Simulation summary

| Crystal | System | Method | Remark | Result |
|---|---|---|---|---|
| amorphous gallium zinc oxide (1:5 Ga:Zn) with one O replaced by Cl | site: O, original coordination: 2 Ga (1.82, 1.84 Å) + 1 Zn (1.98 Å), Fermi level: CBM, reference states: ½Cl2 and ½O2 | HISS | a learned potential made the glass; not checked against measurements; one site in one model; the ion has left its site, so it's more like an interstitial near a neutral vacancy | ΔEf (charge -1) 1.78 eV |
| COOH* on mixed Ru/Si-terminated RuSi(110) (CsCl structure) | - | rev-vdW-DF2 | this method missed its lab check | formation energy relative to H2O(g), CH4(g) and H2(g) 1.48 eV |
| CH3C(C)CH adsorbed on CN-precovered Ru(0001) with 2.0 CN per nm² | simulation cell of 1.02 nm² in the surface plane | r²SCAN+rVV10//rev-vdW-DF2 | the same calculation in rev-vdW-DF2 missed its lab check on clean surfaces | energy of formation from CH4(g) and H2(g) 3.25 eV; change in E_ads with respect to the pristine surface (positive = less strongly bound) 0.04 eV |
| AlH(CH2CHCH2) adsorbed on the Al/Ir termination of IrAl(110) | - | rev-vdW-DF2 | this method missed its lab check | formation energy referenced to solid Al and gas-phase CH4 and H2 0.77 eV |